First-principles data

crystal, functional, remark, ΔE_diss(0 K) [eV]
gas-phase dissociation P(OMe) → P + OCH3, PBE0-D3(BJ)//ωB97X-D3(BJ), not checked against measurements, 3.22